First-principles data

Hf2FeAl in P4/mmm | DFT-LDA | density of states within about 0.2 eV of the Fermi level 0.678 states/eV per atom | spin polarisation near the Fermi level 46.51 % | largest spin moment on one atom 0.951 μB | magnetocrystalline anisotropy (positive for an easy axis) -0.047 meV/atom | magnetocrystalline anisotropy per volume (positive for an easy axis) -0.463 MJ/m³ | orbital moment of the most magnetic element 0.049 μB
TiCoGe in P-62m, at 10 GPa | MS1 | net magnetic moment 0.3 μB/atom
Mg2SnHg2Se5 in R3m | SCAN | density of states within about 0.2 eV of the Fermi level 0.153 states/eV per atom
Ni3SbI3 in Pm | PBEsol+DMFT | calculated band gap 0.0 eV
BAl6P6Sb in R3m | MS-B86bl (remark: doubtful: it includes the strain energy of another functional's geometry) | formation energy -0.4 eV/atom
Ti5Pt4Au in P4/mmm | LDA (VWN) | calculated band gap 0.0 eV
Mn2GaS4 in Fd-3m | r2SCAN meta-GGA (remark: not the ground state) | density of states within about 0.4 eV of the Fermi level 0.342 states/eV per atom | spin polarisation near the Fermi level 92.49 % | shear modulus (Hill average) 33.38 GPa | Young's modulus (Hill average) 88.53 GPa | elastic constant C11 112.5 GPa | elastic constant C12 71.12 GPa
calcium bismuthide in R-3c | GGA-PBEsol | mean electron effective mass 0.13 m_e
KReF6 in Fm-3m, +1% uniaxial deformation along [110] | PET-OMat-S (machine-learned potential) | energy relative to the unstrained cell 0.062 meV/atom | uniaxial stress, positive in tension 0.064 GPa
HfZrCo4 in P-3m1 | GGA-PBEsol | net magnetic moment 0.3 μB/atom
TaPt3 in Pm-3m, -2% biaxial strain in the (110) plane | r2SCAN meta-GGA | density of states within about 0.2 eV of the Fermi level 1.029 states/eV per atom | mean Fermi velocity 2.762 10⁵ m/s | energy relative to the unstrained cell 9.289 meV/atom | mean in-plane stress, positive in tension -3.870 GPa
Ba6SnO8 in Fm-3m | r2SCAN meta-GGA | volume 21 Å³/atom
MgSc2Se2S2 in C2 | DFT-LDA | mean electron effective mass 1.16 m_e
SrC6 in Pm-3m | r2SCAN meta-GGA | formation energy 1.9 eV/atom
Sn5S6Te4 in P3m1, (0001) in-plane biaxial strain of +0.8% | r2SCAN+D3(BJ) | lattice constant a 3.861 Å | lattice constant c 31.10 Å | density 5.361 g/cm³ | mean distance to the nearest neighbour 2.704 Å | shortest distance from Te to its first shell of neighbours 2.885 Å | longest distance from Te to its first shell of neighbours 2.894 Å
PtCu3 in Pmm2 | revTPSS | density of states within about 0.2 eV of the Fermi level 0.355 states/eV per atom
4H hexagonal elemental silver, -2% uniaxial deformation along [11-20] | HSE06 hybrid DFT | calculated band gap 0.0 eV; vs lab value: unstrained Ag (Fm-3m): band gap 0 eV (a metal, no gap)
Ga2AlAs3 in I-4m2, (001) in-plane biaxial strain of -1.2% | r2SCAN meta-GGA (remark: without LO-TO splitting) | highest zone-center phonon frequency 389 cm-1
CoIr3Ga4 in Im-3m | BEEF-vdW | density of states within about 0.2 eV of the Fermi level 0.375 states/eV per atom | spin polarisation near the Fermi level 41.77 % | largest spin moment on one atom 0.841 μB
aluminum in Fm-3m, applied [001]–[110] shear of +3.38% | DFT-LDA | calculated band gap 0.0 eV; vs lab value: unstrained Al (Fm-3m): band gap 0 eV (a metal, no gap)
Zr2MnIr2CuAl2 in Fmm2, +1.5% biaxial strain in the (100) plane | r2SCAN meta-GGA | longest distance from Ir to its first shell of neighbours 3.242 Å | strain normal to the (100) plane -1.228 %
Rb2LaBiS4 in P2/m | MS2 (remark: doubtful: it includes the strain energy of another functional's geometry) | formation energy -1.4 eV/atom
Cu4S3Se in P-4m2 | MACE-MPA-0 (machine-learned potential) | volume 19 Å³/atom
CuCoP2O7 in C2, at a pressure of 8 GPa | r2SCAN meta-GGA | lattice constant a 6.442 Å | lattice constant b 8.096 Å | lattice constant c 4.424 Å | density 4.409 g/cm³ | mean distance to the nearest neighbour 1.596 Å
CsScMnBr6 in P312 | r2SCAN meta-GGA | largest spin moment on one atom 4.515 μB
Cu4PbSiS4Se2 in Cm | PET-MAD-S 1.6 (machine-learned potential) (remark: without LO-TO splitting) | highest zone-center phonon frequency 452 cm-1
zinc antimonate in C2/m | GGA-PBEsol | formation energy -1.3 eV/atom
Ta2VWN4 in P3m1, -1.2% biaxial strain in the (0001) plane | PET-OMat-S (machine-learned potential) | energy relative to the unstrained cell 6.885 meV/atom | mean in-plane stress, positive in tension -9.315 GPa
Li2ZnBr2I2 in P1, -1% uniaxial strain along [010] | HSE06 hybrid DFT | lattice constant a 5.990 Å | lattice constant b 6.004 Å | lattice constant c 7.411 Å | density 3.671 g/cm³ | mean distance to the nearest neighbour 2.526 Å | shortest distance from Br to its first shell of neighbours 2.456 Å
Mg3PbSe2Te2 in Fmm2 | GGA-PBEsol | mean electron effective mass 0.50 m_e
PbCd2STe2 in Imm2, (001) in-plane biaxial strain of +1% | PET-OMAD-S (machine-learned potential) | energy relative to the unstrained cell 0.563 meV/atom | mean in-plane stress, positive in tension 0.263 GPa
FeNi2B in Pnma | GGA-PBEsol | density of states within about 0.4 eV of the Fermi level 0.795 states/eV per atom | spin polarisation near the Fermi level -48.82 % | largest spin moment on one atom 2.278 μB